First-principles data

[harmonic transition-state theory on r2SCAN+rVV10//rev-vdW-DF2] the reaction CCHC(CC)CHCHCC* → CCHCCHCHCC* + C2* on Ru(0001) precovered with 7.9 O per nm², 1.02 nm² cell (remark: the same calculation in rev-vdW-DF2 missed its lab check on clean surfaces' barriers; the layer rearranges into a higher form than its reference, and a lower one may exist): decadic logarithm of the forward rate coefficient in s⁻¹ at 200 °C = -4.0, decadic logarithm of the forward rate coefficient in s⁻¹ at 300 °C = -1.0, decadic logarithm of the forward rate coefficient in s⁻¹ at 400 °C = 1.1, log10 of the reverse rate constant in s⁻¹ at 300 °C, per site at unit coverages = 4.2
[r2SCAN meta-GGA] amorphous In-Ga-Zn oxide (In:Ga:Zn = 2:1:1), In atom (neighbours O at 2.06, 2.07, 2.09, 2.15 and 2.19 Å; nearest metal In at 3.08 Å; 4.14 Å from the defect) at an O vacancy holding one H (charge 0; as H on metal; the missing O was bonded to 1 In, 1 Ga and 1 Zn; nearest metals Zn at 2.0 Å, Ga at 2.2 Å, In at 2.2 Å, Ga at 3.0 Å and Zn at 3.5 Å) (remark: not checked against measurements; a learned potential made the glass; the structure isn't a minimum in HSE06; it may ionize in a larger cell; this method's Ga and In couplings were 30 to 70% too small in two measured radicals; the isotropic part lacks core polarization; this form is never the stable one in HSE06): Fermi contact term for ¹¹⁵In = 83.8 MHz, ¹¹⁵In HFCC (smallest-magnitude principal component) = 81.1 MHz, principal value of A(¹¹⁵In) with the second-largest magnitude = 81.5 MHz, strongest principal hyperfine coupling to the indium-115 nucleus = 88.8 MHz
[r2SCAN+rVV10] a-Si2N2O surface with 1.7 NH2 nm⁻², 3.4 OH nm⁻² and 3.4 NH nm⁻², reaction NH2* + aniline → NHPh* + NH3, in-plane cell area 1.18 nm² (remark: this method missed its lab check on barriers; a lower path may exist; its edge-sharing tetrahedra may be unusually reactive; one patch of a glass that a learned potential made; the slab has a lower form): reaction barrier from the adsorbed state = 1.60 eV, ΔETS (vs. separated reactants) = 0.76 eV
[transition-state theory on HSE06-D3(BJ)//r2SCAN+rVV10] Si(001)-(2×1):H with one C atom in the nearest like top-layer position not directly bonded to the reaction site, which is itself not part of the H coverage, reaction Cl* + H* → HCl(g) (recombinative desorption) at neighbouring atoms of two dimers in one row (Si-Cl and Si-H), in-plane supercell area 2.36 nm² (remark: r2SCAN+rVV10 missed its lab check on barriers; a lower path may exist; the products lie above the transition state): base-10 logarithm of the barrier-crossing rate constant in s⁻¹ at 400 °C = -8.0, base-10 logarithm of the barrier-crossing rate constant in s⁻¹ at 600 °C = -2.9, base-10 logarithm of the barrier-crossing rate constant in s⁻¹ at 800 °C = 0.2, base-10 logarithm of the barrier-crossing rate constant in s⁻¹ at 1000 °C = 2.4
[r2SCAN with HSE06 band edges] beta-silicon nitride (P63/m, no. 176), B at an interstitial site (B_i), at the chemical-potential limit giving the lowest formation energy, Δμ(B) = -0.51 eV (elemental reference) (remark: a lower state may be missing; not checked against measurements): E_f(q = +2, EF = E_VBM) = 1.24 eV, E_f(q = -1, EF = E_VBM) = 10.89 eV, E_f(q = -2, EF = E_VBM) = 15.63 eV
[HSE06 on r2SCAN+rVV10 geometries] wurtzite GaN co-doped with Mg (33.3% of cation sites) and Ta (16.7% of cation sites), σ = 0, single SQS configuration, Ga24Mg16Ta8N48 (remark: this method missed its lab check): theoretical energy band gap (counting any defect levels) = 2.66 eV
[r2SCAN ΔSCF on r2SCAN+rVV10 geometries] bare NiSi(010), in the setting Pnma, whose b is the shortest axis, surface Ni atom (bonded to 4 Si, and to C of the adsorbate; 0.3 Å above the adsorbate-free surface's top heavy atom) beside reacted Cr(CO)6 (split into C5CrO5 (on Ni and Si) and CO (on Ni)), coverage 0.89 per nm² (remark: its lab check passed, but had no case like this; the thin slab distorts; the surface is metastable, as it has a lower form; other products may be lower): Ni 2p3/2 chemical shift referenced to the substrate's own Ni 2p3/2 line = -0.42 eV, Ni 2p3/2 CLS in the initial-state approximation, relative to the substrate peak = -0.38 eV, Ni 2p3/2 final-state shift vs. the substrate line = -0.04 eV
[HSE06 (relaxed in HSE06)] amorphous indium gallium zinc oxide (In:Ga:Zn = 2:2:1 in atomic ratio) with interstitial hydrogen (remark: a learned potential made the glass; not checked against measurements): σ(Em,min) over sites, proton hop to another O, q = +1 = 0.21 eV
[HSE06 on r2SCAN+rVV10 geometries] free-standing (100) slab of nonpolar orthorhombic (Pbcn) ZrO2 with 6 cation layers, orientation given for a 5.0 × 5.6 × 5.2 Å bulk cell, each surface carrying 2 adsorbed H2O per 29 Å² (remark: not checked against measurements; the Pbcn crystal isn't quite a minimum; sensitive to the arrangement of H): absolute electrostatic potential energy difference between the vacuum regions on either side of the slab = 0.00 eV, ionisation energy change ΔIE from the bare film (bulk band-edge reference, two-face average) = -2.00 eV
[binary-encounter-Bethe (BEB) theory on Hartree-Fock orbitals with an ωB97M-V threshold] gaseous SiI(NMe2)2, name: bis(dimethylamido)iodosilicon (remark: not checked against measurements): maximum total electron-impact ionization cross section = 23.3 Å², electron energy at which the ionization cross section peaks = 69 eV
[r2SCAN on HSE06 geometries] alpha-quartz silica (P3221, no. 154), C–P complex (C_O–P_Si), charge +1, spin 1, about C1 symmetry, nucleus: O with 1 P at 1.53 Å and 1 Si at 1.68 Å, 2.65 Å from the atom with the most spin (remark: in a test radical the isotropic part was over 25% off the all-electron value): ¹⁷O A_iso = -2.50 MHz, ¹⁷O anisotropic HFCC A_aniso (A∥ = A_iso + 2A_aniso) = -2.89 MHz
[r2SCAN+rVV10] a 3-atom Ti cluster on bare Si(100), with buckled dimers (p(2×2)), unreacted with the surface (remark: this method missed its lab check; may include a change of the surface itself; an atom lies within the surface; rests on an intact structure that is metastable against reacting with the surface; the flat form isn't level): energy of the heaped or upright form less the flat-lying form = 1.05 eV
[rev-vdW-DF2] SiH3I adsorbed at the Si-terminated (011) face of MnP-structured RhSi, with axes b < a < c (remark: a pose with a barely broken bond is lower; some starts fell apart, so it may be short-lived): minimum adsorbate–surface Si–Rh distance = 2.31 Å, minimum Si(ads)-Si(surf) bond distance = 2.62 Å, minimum adsorbate–surface H–Si distance = 1.75 Å, minimum adsorbate–surface H–Rh distance = 1.69 Å, longest Si-H bond length in the adsorbate = 1.78 Å, Si–I bond distance in the adsorbate = 2.50 Å
[scalar-relativistic PBE0] neutral F atom interacting with a neutral Sr atom in vacuum, zero of energy at infinitely separated atoms, lowest electronic state obtained (remark: not checked against measurements): V(r = 0.45 Å) = 961.4 eV, V(r = 0.5 Å) = 718.6 eV, V(r = 0.6 Å) = 418.3 eV, V(r = 0.7 Å) = 243.3 eV, V(r = 0.8 Å) = 141.1 eV, V(r = 0.9 Å) = 82.81 eV
[r2SCAN-D4//ωB97X-D3(BJ)] the gas-phase dissociative electron attachment e⁻ + SiH(NHMe) → SiH + NHMe⁻ (remark: not checked against measurements): minimum energy thermochemically required for the reaction at 0 K = 3.86 eV
[r2SCAN with semicore states] amorphous In-Ga-Zn oxide (In:Ga:Zn = 4:2:3), O atom (bonded to 3 In at 2.08 to 2.15 Å), defect-free, quenched sample 1 (remark: such values missed their lab check; a learned potential made the glass): ¹⁷O quadrupolar coupling constant C_Q = 6.18 MHz
[LAK on r2SCAN geometries] amorphous gallium zinc oxide with an atomic Ga:Zn ratio of 5:1, O atom (neighbours Ga at 1.83 Å (which has 3 O), Zn at 1.91 Å (5 O), Zn at 1.97 Å (4 O); 3.34 Å from the defect) at an O vacancy (charge +1; the missing O was bonded to 3 Ga; nearest metals Ga at 1.8 Å, Ga at 1.9 Å, Ga at 2.5 Å, Zn at 3.1 Å and Ga at 3.4 Å) (remark: not checked against measurements; a learned potential made the glass; this form is never the stable one in HSE06): ¹⁷O Fermi contact term = -47.0 MHz, ¹⁷O hyperfine tensor eigenvalue closest to zero = -35.3 MHz, principal ¹⁷O hyperfine coupling constant of intermediate magnitude = -35.6 MHz, ¹⁷O HFC tensor principal value of greatest magnitude = -70.1 MHz
[ωB97M-V//ωB97X-D3(BJ)] gas-phase bond cleavage in NbH2⁻ yielding NbH + H⁻ (remark: not checked against measurements): 0 K dissociation energy = 2.93 eV
[B2GP-PLYP-D3(BJ)//ωB97X-D3(BJ)] gas-phase dissociative ionization e⁻ + TiMeF → TiMe⁺ + F + 2 e⁻ (remark: not checked against measurements): minimum energy thermochemically required for the reaction at 0 K = 12.73 eV
[PBEsol with a finer k-mesh on r2SCAN+rVV10 geometries] short-circuited SrMoO3/BaTiO3/SrMoO3 (001) capacitor with a tetragonal P4mm film and SrO-terminated electrodes, thickness 17 cation planes, terminated by TiO2, SrMoO3 in the cubic perovskite structure strained to match the ferroelectric, abrupt junctions, single-domain state (remark: the same calculation in HSE06 missed its lab check; carriers spilled into the film in r2SCAN+rVV10, so barriers and fields reflect a pinned band edge, not the interface): EC − EF at the interface that the polarisation points away from = 0.15 eV, electron Schottky barrier height with polarization pointing toward the interface = -0.26 eV, EF − EV at the interface that the polarisation points away from = 1.66 eV, Schottky barrier for holes ΦBp (P toward the contact) = 2.07 eV
[rev-vdW-DF2] acac adlayer on Al/Ir-terminated IrAl(110), 1.02 nm² cell, acac: acetylacetonate: work function at a coverage of 1.0 per nm² = 4.31 eV, mean Bader partial charge summed over each adsorbate, at 1.0 adsorbates per square nanometer = -1.30 e, work function at a coverage of 2.0 per nm² = 4.37 eV, mean Bader partial charge summed over each adsorbate, at 2.0 adsorbates per square nanometer = -1.77 e, work function at a coverage of 4.9 per nm² = 4.02 eV, mean Bader partial charge summed over each adsorbate, at 4.9 adsorbates per square nanometer = -0.90 e
[r2SCAN meta-GGA] wurtzite GaN with substitutional Be on 18.8% of cations, charge-compensated by N vacancies on 6.25% of the N sublattice, σ = 0, single SQS configuration, Ga39Be9N45 (remark: the same calculation in HSE06 missed its lab check): theoretical energy band gap (counting any defect levels) = 1.57 eV
[ωB97M-V without VV10//ωB97X-D3(BJ)] gaseous Mn(OH)(CO)3, name: tricarbonyl(hydroxo)manganese: molecular dipole moment = 1.25 D
[RPBE] isolated Mo adatom on Co(0001) with 25% Cr in the top layer (remark: the added element's arrangement is assumed): distance to the closest Co atom at the energetically most favorable site = 2.24 Å, elevation above the unadsorbed surface's outermost atom at the energetically lowest site = 1.49 Å, Bader charge in the ground-state adsorption site = 0.26 e, adatom local spin magnetic moment, magnitude, by Hirshfeld analysis at the energetically most favourable site = 0.38 μ_B